[dielectric-dependent range-separated hybrid r²SCAN] interstitial boron within the layer of free-standing single-layer 1T-SnS₂ (remark: a further charge may be stable; a charge is only barely stable): preferred charge state when the Fermi level lies at the middle of the band gap = 1 e, highest stable charge state = 2 e, lower end of the range of stable charges = -1 e